Computed values

[HSE06] Si dangling bond (backed by two Si and one Ge) with added H near the interface of HfO2/SiO2 on Si0.75Ge0.25(001) strained to Si, 0.5 Å into the Si₀.₇₅Ge₀.₂₅ from interface 1, its upper (001) face against SiO₂ (remark: one site in one model; a lower structure may be missing; this method missed its lab check): binding energy (positive if bound) relative to interstitial H 6.6 Å into the Si0.75Ge0.25 (Fermi level at the VBM of Si0.75Ge0.25) = 2.27 eV, binding energy (positive if bound) relative to interstitial H 6.6 Å into the Si0.75Ge0.25 (Fermi level at mid-gap of Si0.75Ge0.25) = 2.72 eV, binding energy (positive if bound) relative to interstitial H 6.6 Å into the Si0.75Ge0.25 (Fermi level at the CBM of Si0.75Ge0.25) = 2.01 eV